Calculated properties

r2SCAN+rVV10 run on RbNaHfS3 (C2/c) finished: cohesive energy including spin-orbit coupling = 4.60 eV/atom